Simulation summary

* cubic BaCl2 (Fm-3m): PBEsol+D3 hole mass (harmonic mean over directions) 1.072 m_e